Calculated properties

[r2SCAN + SOC] orthorhombic ordered Ba0.5Sr1.5Sn [Pmc21, #26]: VB spin splitting = 0.00 meV, valence-band linear Rashba/Dresselhaus spin-splitting coefficient = 0.12 eV Å, energy separation of the spin-split conduction bands = 0.00 meV, conduction-band spin-splitting constant α = 0.11 eV Å
[r2SCAN + SOC] orthorhombic CaScF5 [Immm, #71]: VB spin splitting = 0.00 meV, valence-band linear Rashba/Dresselhaus spin-splitting coefficient = 0.00 eV Å, energy separation of the spin-split conduction bands = 0.00 meV, conduction-band spin-splitting constant α = 0.00 eV Å
[r2SCAN + SOC] triclinic C5H9NO3S [P-1, #2]: VB spin splitting = 0.00 meV, valence-band linear Rashba/Dresselhaus spin-splitting coefficient = 0.00 eV Å, energy separation of the spin-split conduction bands = 0.00 meV, conduction-band spin-splitting constant α = 0.00 eV Å
[r2SCAN + SOC] rhombohedral Cs4SrCl6 [R-3c, #167]: VB spin splitting = 0.00 meV, valence-band linear Rashba/Dresselhaus spin-splitting coefficient = 0.00 eV Å, energy separation of the spin-split conduction bands = 0.00 meV, conduction-band spin-splitting constant α = 0.00 eV Å